Calculated properties

TiZnIn2 (P4/mmm, #123) was studied in r²SCAN, where its θ_D from elastic constants equals 334.7 K. In5BP4Sb2 (Pm) was studied in PET-OMAD-S (machine-learned potential), where its θ_D from elastic constants equals 266.0 K. Cd3Be2S5 (Imm2) (on the lattice of Cd3Be2Se5) was studied in GGA-PBEsol, where its θ_D from elastic constants equals 304.8 K. ZrPt3 (I4/mmm, #139) was studied in GGA-PBEsol, where its θ_D from elastic constants equals 325.2 K. Zr3SnN (Cmcm, #63) was studied in GGA-PBEsol, where its θ_D from elastic constants equals 387.9 K. V2CoMg (F-43m, #216) was studied in BEEF-vdW, where its θ_D from elastic constants equals 419.9 K. Ca2TeCl2 (P-3m1) was studied in DFT-LDA, where its θ_D from elastic constants equals 272.1 K. CaInAlF6 (P312, #149) was studied in r²SCAN, where its θ_D from elastic constants equals 219.1 K. Zn2HgSSe2 (Cmc21) was studied in GGA-PBEsol, where its θ_D from elastic constants equals 229.0 K. B3 hafnium nitride was studied in MACE-MPA-0 (machine-learned potential), where its θ_D from elastic constants equals 344.9 K. Experiment gives HfN (NaCl type, Fm-3m) a Debye temperature of 291 K (298 K, diffraction, X-ray Debye-Waller factors). Ta2Nb3Pd (Cmmm) was studied in HSE, where its θ_D from elastic constants equals 265.8 K. Mg3CdBeSeTe4 (Cm, #8) was studied in GGA-PBEsol, where its θ_D from elastic constants equals 197.6 K. BaHg2 (Imma, #74) was studied in BLYP (remark: doubtful: it relaxed to a cell whose proportions differ from the given one's by over 8%), where its θ_D from elastic constants equals 148.5 K. Within r²SCAN, Sr2ZrHfO6 (C2/m) is found to have a θ_D from elastic constants of 504.8 K. Ca2MgRh2 (Immm, #71) was studied in GGA-PBEsol, where its θ_D from elastic constants equals 297.9 K. In5BiSe4 (Immm, #71) was studied in GGA-PBEsol, where its θ_D from elastic constants equals 181.0 K. RbTlSc2Te4 (P-6m2, #187) was studied in GGA-PBEsol, where its θ_D from elastic constants equals 195.2 K. TaWTi2C4 (C2/m, #12) was studied in GGA-PBEsol, where its θ_D from elastic constants equals 699.8 K. Within GGA-PBEsol, SrSnTi2O6 (R3, #146) is found to have a θ_D from elastic constants of 397.4 K. VGe2 (vanadium digermanide) (I4/mmm, #139) was studied in HSE, where its θ_D from elastic constants equals 537.2 K. Within GGA-PBEsol, Ca2LaPt2PdGe3 (Amm2, #38) is found to have a θ_D from elastic constants of 263.4 K. Ta2CrRu (P4/mmm, #123) was studied in HISS, where its θ_D from elastic constants equals 424.4 K. Within GGA-PBEsol, Pd2Cu13 (P-1, #2) is found to have a θ_D from elastic constants of 353.8 K. CoRuAs (F-43m, #216) was studied in GGA-PBEsol, where its θ_D from elastic constants equals 324.9 K.